Computed values

When a full inhibitor layer of imidazole (bound by imidazole → C3H3N2* + ½ H2) on bare W(110) (1.48 nm² cell, 6.1 molecules per nm²) is calculated with r2SCAN+rVV10, the mean surface-adsorbate C-W bond length is 2.29 Å, the mean surface-adsorbate N-W bond length is 2.24 Å, the average total Bader charge of the largest chemisorbed fragment of a molecule is -0.74 e and the change in the cell's dipole moment from the uninhibited surface (positive if its positive end points outward) is 2.59 e Å.